Calculated properties

## Mo(110), with half a layer of O in threefold hollows (2×1), surface Mo atom (bonded to H, 2 O and 10 Mo, and to As of the adsorbate; 1.0 Å below the adsorbate-free surface's top heavy atom) beside reacted AsH3 (split into AsH (on Mo) and 2 × H (on Mo)), coverage 0.89 per nm²
RPBE ΔSCF on r2SCAN+rVV10 geometries results
remark: its lab check passed, but had no case like this; other products may be lower
Mo 3d5/2 XPS peak position on a Fermi-referenced binding-energy scale calibrated with one measured line: 228.31 eV
Mo 3d5/2 core-level shift with respect to the substrate line: 0.41 eV